Calculated properties

amorphous germanium-antimony-tellurium-sulfur (30 at.% Ge, 28 at.% Sb, 29 at.% Te and 13 at.% S); r2SCAN with HSE06's shift (remark: a learned potential made the glass; this method failed a lab check: Tauc gap, between like materials); computed Tauc gap: 0.464 eV
amorphous As40Ge20Se40; r2SCAN with HSE06's shift (remark: a learned potential made the glass; this method failed a lab check: Tauc gap, between like materials); computed Tauc gap: 1.25 eV
a-Al-P-Si-B-O (cation ratio Al:P:Si:B = 32:23:23:22); r2SCAN with HSE06's shift (remark: a learned potential made the glass); computed Tauc gap: 7.19 eV; refractive index at 633 nm: 1.506
amorphous La55Hf45 oxynitride with 44% N; r2SCAN with HSE06's shift (remark: a learned potential made the glass); computed Tauc gap: 3.20 eV; refractive index at 633 nm: 2.345
a-ITO (Sn:In = 77:23); r2SCAN with HSE06's shift (remark: a learned potential made the glass); computed Tauc gap: 2.14 eV; refractive index at 633 nm: 2.092
a-Al-Ca-B-Si-O (cation ratio Al:Ca:B:Si = 46:25:19:10); r2SCAN with HSE06's shift (remark: a learned potential made the glass); computed Tauc gap: 6.19 eV; refractive index at 633 nm: 1.641
amorphous germanium-arsenic-selenium (17 at.% Ge, 14 at.% As and 69 at.% Se); r2SCAN with HSE06's shift (remark: a learned potential made the glass; this method failed a lab check: Tauc gap, between like materials); computed Tauc gap: 1.81 eV
amorphous germanium-antimony-tellurium (22 at.% Ge, 23 at.% Sb and 55 at.% Te); r2SCAN with HSE06's shift (remark: a learned potential made the glass; this method failed a lab check: Tauc gap, between like materials); computed Tauc gap: 0.477 eV
a-Si-Al-O (cation ratio Si:Al = 53:47); r2SCAN with HSE06's shift (remark: a learned potential made the glass); computed Tauc gap: 6.27 eV; refractive index at 633 nm: 1.538
a-Al-Ti-W-O (cation ratio Al:Ti:W = 57:37:6); r2SCAN with HSE06's shift (remark: a learned potential made the glass); computed Tauc gap: 4.16 eV; refractive index at 633 nm: 1.994
a-Hf25.7Y12.6O44.4N17.3; r2SCAN with HSE06's shift (remark: a learned potential made the glass); computed Tauc gap: 3.59 eV; refractive index at 633 nm: 2.254
amorphous Ge44As6Te50; r2SCAN with HSE06's shift (remark: a learned potential made the glass; this method failed a lab check: Tauc gap, between like materials); computed Tauc gap: 0.382 eV
amorphous Hf50La39Al11 oxynitride with 13% N; r2SCAN with HSE06's shift (remark: a learned potential made the glass); computed Tauc gap: 4.07 eV; refractive index at 633 nm: 2.125
a-Ta-Zn-O (cation ratio Ta:Zn = 62:38); r2SCAN with HSE06's shift (remark: a learned potential made the glass); computed Tauc gap: 4.76 eV; refractive index at 633 nm: 2.092
a-Ta-Te-O (cation ratio Ta:Te = 45:55); r2SCAN with HSE06's shift (remark: a learned potential made the glass); computed Tauc gap: 3.85 eV; refractive index at 633 nm: 2.105
amorphous indium-arsenic-sulfur (7 at.% In, 23 at.% As and 70 at.% S); r2SCAN with HSE06's shift (remark: a learned potential made the glass; this method failed a lab check: Tauc gap, between like materials); computed Tauc gap: 2.12 eV
amorphous La74Hf15Y11 oxynitride with 9% N; r2SCAN with HSE06's shift (remark: a learned potential made the glass); computed Tauc gap: 3.66 eV; refractive index at 633 nm: 2.138
amorphous B53Mg47 oxynitride with 29% N; r2SCAN with HSE06's shift (remark: a learned potential made the glass); computed Tauc gap: 5.17 eV; refractive index at 633 nm: 1.687
a-Ge5Se2S3; r2SCAN with HSE06's shift (remark: a learned potential made the glass; this method failed a lab check: Tauc gap, between like materials); computed Tauc gap: 1.01 eV
a-Si35.8Y4.4O22.7N37; r2SCAN with HSE06's shift (remark: a learned potential made the glass); computed Tauc gap: 4.66 eV; refractive index at 633 nm: 1.886
amorphous tin-germanium-antimony-tellurium (14 at.% Sn, 18 at.% Ge, 27 at.% Sb and 41 at.% Te); r2SCAN with HSE06's shift (remark: a learned potential made the glass; this method failed a lab check: Tauc gap, between like materials); computed Tauc gap: 0.328 eV
amorphous germanium-silicon-selenium (23 at.% Ge, 6 at.% Si and 71 at.% Se); r2SCAN with HSE06's shift (remark: a learned potential made the glass; this method failed a lab check: Tauc gap, between like materials); computed Tauc gap: 1.47 eV
a-Ti-Ge-Al-O (cation ratio Ti:Ge:Al = 75:15:10); r2SCAN with HSE06's shift (remark: a learned potential made the glass); computed Tauc gap: 4.13 eV; refractive index at 633 nm: 2.227
amorphous La40Zr37Hf23 oxide; r2SCAN with HSE06's shift (remark: a learned potential made the glass); computed Tauc gap: 5.27 eV; refractive index at 633 nm: 2.095
amorphous germanium-tellurium-sulfur (15 at.% Ge, 38 at.% Te and 47 at.% S); r2SCAN with HSE06's shift (remark: a learned potential made the glass; this method failed a lab check: Tauc gap, between like materials); computed Tauc gap: 1.04 eV
a-Ta-La-Y-Si-O (cation ratio Ta:La:Y:Si = 48:30:13:9); r2SCAN with HSE06's shift (remark: a learned potential made the glass); computed Tauc gap: 5.08 eV; refractive index at 633 nm: 2.033
a-Bi-Ti-Hf-O (cation ratio Bi:Ti:Hf = 62:24:14); r2SCAN with HSE06's shift (remark: a learned potential made the glass); computed Tauc gap: 3.57 eV; refractive index at 633 nm: 2.339
amorphous Si78Sr16Al6 oxide; r2SCAN with HSE06's shift (remark: a learned potential made the glass); computed Tauc gap: 6.69 eV; refractive index at 633 nm: 1.530
a-Al-Ge-Si-O (cation ratio Al:Ge:Si = 59:27:14); r2SCAN with HSE06's shift (remark: a learned potential made the glass); computed Tauc gap: 4.77 eV; refractive index at 633 nm: 1.692
amorphous Sr-doped Y2O3 (24 cation % Sr); r2SCAN with HSE06's shift (remark: a learned potential made the glass); computed Tauc gap: 4.87 eV; refractive index at 633 nm: 1.934
amorphous germanium-silicon-tellurium (32 at.% Ge, 16 at.% Si and 52 at.% Te); r2SCAN with HSE06's shift (remark: a learned potential made the glass; this method failed a lab check: Tauc gap, between like materials); computed Tauc gap: 0.613 eV
a-Ta-Hf-Zr-Ge-O (cation ratio Ta:Hf:Zr:Ge = 41:27:24:8); r2SCAN with HSE06's shift (remark: a learned potential made the glass); computed Tauc gap: 4.89 eV; refractive index at 633 nm: 2.077